Relaxed structures from a DFT study of Cu on In's site at the perfect screw dislocation in InP (F-43m)

They can include metastable forms and reference structures, such as a clean host or a free molecule. Learned potentials proposed many of the starting structures, and made any amorphous part.

The defect in the dipole's cell (CuIn287P288), relaxed in r2SCAN:
576
Lattice="22.1075 -20.4519 2.0873 21.4886 20.4519 -2.0897 0 0 16.707" pbc="T T T"
In 31.322 10.643 -1.031
P 14.399 9.72 -0.793
P 28.9 9.843 -0.801
In 14.392 7.164 -0.7
P 26.494 6.441 -0.611
P 21.65 9.807 -0.572
In 16.805 10.593 -0.636
In 24.06 10.678 -0.618
P 16.803 13.149 -0.605
In 26.463 14.108 -0.646
P 19.253 6.377 -0.541
In 21.66 7.25 -0.524
P 24.052 13.237 -0.546
In 19.207 14.025 -0.513
In 19.283 3.824 -0.379
P 19.184 16.578 -0.353
In 21.582 17.463 -0.332
P 29.231 -0.311 0.043
In 17.106 0.406 -0.04
In 42.362 0.419 0.022
P 21.493 20.009 -0.032
In 6.021 0.498 0.104
P 26.789 -3.776 0.421
In 14.702 -3.074 0.413
P 5.917 3.037 0.414
In 37.391 3.744 0.43
In 29.193 -2.83 0.502
P 34.987 2.83 0.586
P 12.35 -4.046 0.736
In 8.326 3.849 0.679
In 12.287 -6.564 0.815
P 8.329 6.416 0.785
P 31.625 -7.21 0.866
In 32.546 7.216 0.895
P 10.749 9.778 1.022
P 32.549 9.78 1.019
In 10.746 7.212 1.134
P 9.839 -7.249 1.178
In 34.017 -6.343 1.223
In 30.122 3.846 1.172
P 30.13 6.416 1.225
In 13.17 10.596 1.248
P 33.966 -3.741 1.307
In 27.694 10.702 1.314
P 13.232 2.889 1.381
P 15.618 6.337 1.423
P 27.697 13.265 1.407
P 11.153 -0.614 1.52
In 18.027 7.203 1.531
In 25.281 7.283 1.482
P 18.02 9.761 1.467
P 25.279 9.842 1.459
In 20.428 10.633 1.518
In 15.575 14.008 1.463
P 4.945 -3.784 1.637
In 36.407 -3.009 1.63
In 7.343 -2.876 1.559
P 27.723 3.048 1.618
In 15.63 3.778 1.586
P 22.874 6.408 1.572
P 20.418 13.19 1.572
In 22.824 14.065 1.562
P 20.496 2.967 1.74
In 22.894 3.852 1.725
P 22.791 16.618 1.738
P 36.192 -0.46 1.936
In 27.77 0.502 1.917
In 13.462 0.381 2.005
P 18.208 -0.466 2.116
P 25.397 -0.407 2.08
In 20.601 0.422 2.065
In 38.65 0.387 2.071
In 2.382 0.457 2.077
P 7.239 -0.355 2.169
P 20.803 -17.485 2.397
In 23.204 -16.598 2.408
P 23.116 -3.83 2.399
In 18.286 -3.016 2.388
In 25.522 -2.947 2.449
P 15.887 -3.895 2.526
P 38.636 2.926 2.486
In 4.716 3.877 2.519
P 23.18 -14.043 2.561
In 18.324 -13.262 2.599
In 25.587 -13.174 2.643
In 20.735 -9.822 2.612
P 20.731 -7.263 2.56
In 23.138 -6.385 2.57
P 15.913 -14.141 2.699
P 18.326 -10.7 2.663
P 25.588 -10.613 2.673
P 28.002 -7.176 2.73
In 15.894 -6.45 2.663
P 30.442 -3.752 2.732
In 11.039 -3.02 2.696
In 27.996 -9.737 2.817
P 9.554 3.124 2.839
In 33.819 3.749 2.786
In 13.483 -9.862 2.877
P 13.489 -7.307 2.917
In 30.424 -6.331 2.918
P 33.773 6.321 2.931
In 9.486 0.588 3.088
In 31.33 10.663 3.142
P 35.277 -7.296 3.289
In 8.628 -6.332 3.311
P 31.345 3.118 3.326
P 11.984 6.346 3.273
In 28.91 7.272 3.332
In 11.99 3.774 3.394
P 14.381 9.763 3.382
P 28.91 9.835 3.372
P 8.664 -3.758 3.511
In 32.814 -3.078 3.527
In 14.394 7.199 3.476
In 16.796 10.608 3.537
In 26.459 14.099 3.525
P 19.243 6.357 3.636
P 26.496 6.443 3.568
P 21.645 9.796 3.605
In 24.053 10.67 3.558
P 16.787 13.168 3.564
P 24.049 13.227 3.629
P 37.671 -3.886 3.681
P 16.855 2.918 3.723
In 26.506 3.89 3.703
In 21.649 7.238 3.653
In 19.196 14.036 3.662
In 40.073 -3.012 3.827
In 3.704 -2.95 3.771
P 24.112 3.006 3.831
In 19.263 3.8 3.801
P 19.165 16.592 3.824
In 21.568 17.474 3.849
P 39.981 -0.462 4.09
P 28.884 -0.418 4.147
In 16.901 0.381 4.141
In 24.197 0.461 4.137
In 31.06 0.769 4.064
P 3.535 -0.415 4.156
P 21.819 -0.441 4.164
In 35.271 0.406 4.213
In 42.378 0.421 4.15
In 5.908 0.456 4.244
P 21.459 20.02 4.15
P 14.461 -0.489 4.251
P 24.423 -17.45 4.476
In 19.561 -16.652 4.505
P 19.502 -3.873 4.484
In 21.9 -2.988 4.464
In 19.519 -6.428 4.644
P 26.735 -3.792 4.603
In 14.636 -3.034 4.587
P 5.942 3.018 4.593
In 37.432 3.782 4.632
P 19.547 -14.093 4.671
P 26.8 -14.02 4.738
In 21.955 -13.214 4.655
P 21.952 -10.655 4.703
In 24.362 -9.782 4.748
P 17.115 -7.305 4.736
P 24.355 -7.223 4.681
In 29.151 -2.952 4.737
In 14.703 -13.291 4.822
In 17.115 -9.862 4.765
In 26.764 -6.352 4.786
P 32.987 -0.657 4.822
P 35.027 2.9 4.831
In 29.209 -13.171 4.927
P 14.709 -10.735 4.92
P 29.207 -10.615 4.922
P 12.195 -3.779 4.885
In 8.325 3.962 4.901
P 31.635 -7.253 5.049
In 12.23 -6.374 4.983
P 8.315 6.495 4.976
In 32.559 7.209 5.071
In 31.629 -9.813 5.159
P 10.752 9.786 5.205
P 32.547 9.773 5.187
In 10.754 7.224 5.31
P 9.833 -7.22 5.358
In 34.084 -6.572 5.401
P 30.126 6.443 5.415
P 34.147 -4.047 5.49
In 30.089 3.904 5.529
In 13.173 10.588 5.467
In 27.683 10.694 5.479
P 13.215 2.826 5.593
P 15.608 6.315 5.592
P 18.016 9.757 5.634
P 25.272 9.835 5.635
P 27.678 13.251 5.584
In 7.366 -2.923 5.71
P 22.87 6.406 5.748
In 18.018 7.195 5.705
In 25.275 7.278 5.662
In 20.425 10.633 5.691
P 20.419 13.193 5.741
In 15.583 13.989 5.661
In 22.828 14.071 5.733
P 4.952 -3.8 5.807
In 36.505 -3.073 5.804
P 27.701 3.031 5.81
In 15.616 3.749 5.772
P 20.497 2.965 5.914
In 22.896 3.851 5.905
P 22.803 16.627 5.904
In 9.462 0.55 6.04
P 18.202 -0.479 6.212
P 36.566 -0.531 6.167
In 20.586 0.418 6.205
In 27.724 0.496 6.226
P 7.121 -0.416 6.297
P 25.356 -0.411 6.276
In 38.902 0.403 6.256
In 2.367 0.456 6.287
In 13.361 0.343 6.438
In 18.27 -3.024 6.545
P 20.797 -17.487 6.564
In 23.199 -16.606 6.576
P 23.107 -3.833 6.587
P 23.179 -14.051 6.734
P 20.728 -7.262 6.744
P 15.873 -3.91 6.657
In 25.508 -2.95 6.654
P 38.684 2.929 6.665
In 4.711 3.875 6.67
In 18.333 -13.248 6.778
In 25.586 -13.179 6.821
P 18.327 -10.69 6.848
P 25.579 -10.622 6.848
In 20.736 -9.819 6.793
In 15.889 -6.465 6.821
In 23.136 -6.388 6.754
P 15.923 -14.114 6.893
P 27.985 -7.213 6.902
P 30.418 -3.824 6.901
In 13.479 -9.867 7.013
In 27.992 -9.771 6.991
P 13.476 -7.309 7.013
P 9.542 2.985 6.969
In 33.73 3.773 7.02
In 30.404 -6.385 7.09
In 11.044 -3.129 7.127
P 32.977 -0.66 7.062
P 33.765 6.34 7.123
In 31.323 10.641 7.32
P 11.969 6.337 7.447
In 8.606 -6.354 7.501
In 32.854 -3.181 7.483
P 31.333 2.945 7.543
In 11.941 3.771 7.546
In 28.887 7.3 7.522
P 28.896 9.849 7.544
P 35.278 -7.307 7.556
P 11.155 -0.613 7.611
P 14.399 9.717 7.561
P 8.614 -3.795 7.725
P 26.488 6.432 7.745
In 14.392 7.161 7.653
In 16.805 10.589 7.717
In 24.057 10.68 7.735
P 16.803 13.146 7.749
In 26.46 14.11 7.703
P 19.252 6.375 7.813
In 21.658 7.249 7.832
P 21.647 9.806 7.781
P 24.049 13.238 7.807
In 19.207 14.024 7.841
P 37.675 -3.909 7.911
In 3.718 -2.934 7.939
P 16.888 2.932 7.905
In 26.502 3.878 7.916
In 40.071 -3.023 8.027
P 24.102 3.002 8.015
In 19.284 3.822 7.978
P 19.186 16.578 8.004
In 21.584 17.465 8.023
In 35.185 0.347 8.157
P 3.617 -0.396 8.332
P 21.758 -0.438 8.347
P 28.919 -0.419 8.321
In 17.111 0.405 8.317
In 24.144 0.457 8.331
P 21.492 20.01 8.326
P 14.777 -0.533 8.404
P 40.001 -0.478 8.356
In 42.381 0.421 8.369
In 6.019 0.498 8.457
In 21.874 -2.984 8.643
In 31.268 0.535 8.606
P 24.415 -17.447 8.653
In 19.591 -16.631 8.686
P 19.473 -3.867 8.659
P 19.56 -14.08 8.847
In 21.966 -13.209 8.83
In 19.504 -6.423 8.822
P 26.745 -3.807 8.781
In 14.702 -3.075 8.767
P 5.915 3.036 8.768
In 37.412 3.752 8.792
P 26.803 -14.019 8.915
P 21.957 -10.653 8.88
In 17.102 -9.852 8.946
In 24.365 -9.783 8.927
P 17.096 -7.292 8.916
P 24.358 -7.227 8.859
In 29.154 -2.929 8.898
In 14.694 -13.263 9.009
In 26.768 -6.361 8.963
P 35.01 2.829 8.97
In 8.325 3.846 9.032
In 29.205 -13.15 9.138
P 14.685 -10.698 9.099
P 29.211 -10.596 9.113
P 12.35 -4.047 9.089
P 8.328 6.413 9.139
P 31.634 -7.231 9.231
In 12.286 -6.565 9.168
In 31.64 -9.798 9.344
In 32.552 7.228 9.263
P 10.749 9.77 9.382
P 32.551 9.79 9.373
P 9.839 -7.251 9.529
In 10.746 7.206 9.49
In 34.037 -6.402 9.6
In 30.128 3.941 9.637
P 30.117 6.48 9.579
In 13.174 10.578 9.612
P 34.014 -3.816 9.702
P 13.232 2.889 9.736
In 27.689 10.709 9.663
P 15.617 6.336 9.778
In 25.28 7.283 9.842
P 18.019 9.761 9.822
P 25.278 9.842 9.81
P 27.695 13.27 9.756
In 15.582 13.995 9.825
In 7.342 -2.876 9.912
P 11.154 -0.614 9.873
In 15.63 3.778 9.941
P 22.873 6.407 9.927
In 18.026 7.203 9.885
In 20.427 10.634 9.873
P 20.416 13.191 9.928
In 22.822 14.066 9.916
P 4.943 -3.783 9.989
In 36.446 -3.042 9.988
P 27.743 3.012 9.981
P 20.498 2.966 10.099
In 22.897 3.851 10.094
P 22.789 16.619 10.095
P 36.29 -0.496 10.319
P 25.344 -0.416 10.445
In 13.464 0.381 10.359
In 20.603 0.423 10.444
In 38.717 0.388 10.432
In 2.382 0.457 10.433
In 27.719 0.454 10.386
P 18.21 -0.465 10.479
P 7.236 -0.355 10.523
P 20.808 -17.484 10.749
In 18.286 -3.015 10.746
In 23.208 -16.597 10.761
P 23.1 -3.836 10.753
In 25.501 -2.953 10.819
P 38.653 2.926 10.843
P 23.18 -14.043 10.915
P 20.725 -7.266 10.914
In 23.131 -6.39 10.926
P 15.887 -3.893 10.882
In 4.716 3.878 10.874
In 18.328 -13.259 10.954
In 25.588 -13.175 10.997
P 18.325 -10.699 11.018
P 25.587 -10.614 11.027
In 20.734 -9.824 10.967
In 15.894 -6.448 11.019
In 11.04 -3.019 11.049
P 15.918 -14.136 11.056
P 28.003 -7.181 11.084
P 30.464 -3.759 11.076
In 13.486 -9.857 11.233
In 27.996 -9.74 11.173
P 9.553 3.123 11.193
In 33.786 3.772 11.173
P 13.49 -7.302 11.271
In 30.423 -6.331 11.271
P 33.786 6.344 11.293
In 9.485 0.587 11.441
In 31.296 0.599 11.531
In 31.331 10.674 11.498
P 11.984 6.344 11.63
P 35.287 -7.32 11.669
In 8.628 -6.33 11.662
P 31.35 3.139 11.709
In 11.989 3.773 11.749
In 28.899 7.304 11.705
P 14.383 9.758 11.747
P 28.906 9.861 11.724
In 14.394 7.195 11.835
P 8.665 -3.756 11.863
In 32.851 -3.033 11.868
P 26.498 6.435 11.919
In 16.797 10.606 11.896
In 24.055 10.671 11.912
P 16.788 13.165 11.929
In 26.46 14.098 11.88
P 19.244 6.359 11.991
In 21.65 7.239 12.008
P 21.646 9.797 11.958
P 24.05 13.228 11.982
In 19.196 14.035 12.021
P 37.682 -3.902 12.053
In 3.703 -2.95 12.126
P 16.855 2.919 12.078
In 26.529 3.875 12.064
In 40.077 -3.016 12.189
P 24.126 3.004 12.191
In 19.263 3.802 12.157
P 19.163 16.59 12.188
In 21.565 17.473 12.208
P 39.99 -0.468 12.471
P 3.533 -0.415 12.513
P 21.844 -0.434 12.538
P 29.056 -0.34 12.461
In 16.901 0.383 12.5
In 42.382 0.42 12.516
In 24.234 0.461 12.545
P 21.457 20.02 12.516
P 14.462 -0.487 12.607
In 35.292 0.387 12.55
In 5.906 0.456 12.599
P 24.424 -17.449 12.831
P 19.507 -3.868 12.842
In 21.906 -2.981 12.827
In 19.572 -16.646 12.86
P 26.748 -3.778 12.947
In 14.637 -3.032 12.943
P 5.942 3.019 12.947
P 19.553 -14.089 13.025
In 21.96 -13.209 13.009
P 24.361 -7.216 13.032
In 19.524 -6.422 13.001
In 29.151 -2.87 13.034
P 33.002 -0.634 12.988
In 37.428 3.782 12.985
P 26.8 -14.02 13.092
P 21.955 -10.65 13.057
In 17.121 -9.854 13.121
In 24.365 -9.775 13.101
P 17.12 -7.298 13.091
In 26.769 -6.336 13.136
In 14.712 -13.278 13.181
P 12.196 -3.775 13.239
P 35.038 2.89 13.178
In 29.208 -13.17 13.281
P 14.716 -10.724 13.276
P 29.206 -10.615 13.277
In 12.232 -6.368 13.338
In 8.325 3.963 13.255
P 8.315 6.497 13.33
P 31.631 -7.251 13.402
In 32.551 7.228 13.427
In 31.627 -9.808 13.512
P 32.551 9.791 13.541
P 10.75 9.792 13.559
P 9.834 -7.211 13.711
In 10.753 7.229 13.664
In 34.075 -6.56 13.764
P 34.134 -4.045 13.848
P 30.124 6.467 13.76
In 13.17 10.597 13.826
In 27.685 10.696 13.843
P 13.214 2.827 13.947
In 30.127 3.917 13.87
P 15.609 6.314 13.949
P 27.68 13.253 13.941
In 25.281 7.278 14.013
P 18.018 9.756 13.991
P 25.274 9.836 13.987
In 20.427 10.633 14.045
In 15.576 13.998 14.02
In 7.366 -2.923 14.064
In 15.615 3.749 14.127
P 22.874 6.407 14.101
In 18.018 7.195 14.059
P 20.422 13.192 14.096
In 22.83 14.07 14.088
P 4.953 -3.8 14.161
In 36.484 -3.076 14.158
P 27.736 3.033 14.16
P 20.5 2.967 14.267
In 22.9 3.852 14.255
P 22.805 16.626 14.259
In 9.461 0.55 14.394
P 36.535 -0.541 14.541
P 18.209 -0.476 14.569
P 25.508 -0.375 14.639
In 20.595 0.42 14.567
In 38.868 0.397 14.627
In 2.365 0.456 14.646
In 27.952 0.5 14.616
P 7.121 -0.416 14.65
In 13.357 0.344 14.792
P 20.801 -17.487 14.922
In 23.201 -16.604 14.932
P 23.135 -3.815 14.94
In 18.275 -3.02 14.902
P 15.878 -3.905 15.013
In 25.54 -2.918 15.005
P 38.68 2.928 15.019
In 4.712 3.877 15.024
P 23.181 -14.048 15.089
In 18.337 -13.243 15.133
In 20.743 -9.81 15.148
P 20.741 -7.252 15.098
In 23.15 -6.372 15.108
P 15.931 -14.111 15.246
In 25.587 -13.174 15.175
P 18.335 -10.684 15.203
P 25.581 -10.618 15.202
P 27.986 -7.204 15.25
In 15.894 -6.459 15.176
P 30.399 -3.796 15.209
P 32.768 -0.528 15.221
In 27.993 -9.761 15.343
P 9.542 2.986 15.322
In 33.692 3.781 15.342
In 13.483 -9.858 15.367
P 13.48 -7.301 15.367
In 30.396 -6.346 15.429
In 11.044 -3.128 15.481
P 33.77 6.351 15.467
In 32.81 -3.034 15.759
P 31.334 2.904 15.83
P 11.969 6.339 15.8
P 35.272 -7.298 15.916
In 8.607 -6.352 15.856
Cu 31.042 0.695 15.941
In 11.94 3.773 15.9
In 28.906 7.289 15.882
P 11.152 -0.613 15.965
P 8.614 -3.794 16.079
In 26.503 3.885 16.227
P 37.656 -3.901 16.274
In 3.72 -2.936 16.293
P 16.887 2.933 16.258
In 40.054 -3.022 16.385
In 35.003 0.333 16.435
P 24.107 3.001 16.362
P 39.977 -0.479 16.723
P 3.62 -0.397 16.687
P 21.798 -0.43 16.693
In 24.2 0.452 16.658
P 14.774 -0.533 16.756
P 24.415 -17.446 17.009
In 19.586 -16.632 17.041
P 19.487 -3.86 17.012
In 21.891 -2.977 16.992
P 19.562 -14.08 17.202
In 21.967 -13.205 17.184
P 21.963 -10.647 17.234
P 24.373 -7.213 17.212
In 19.512 -6.417 17.175
P 26.804 -14.017 17.269
In 17.107 -9.847 17.299
In 24.371 -9.772 17.28
P 17.103 -7.287 17.269
In 26.784 -6.333 17.31
In 14.694 -13.257 17.358
In 29.207 -13.144 17.491
P 14.691 -10.692 17.451
P 29.213 -10.589 17.465
In 31.639 -9.779 17.693
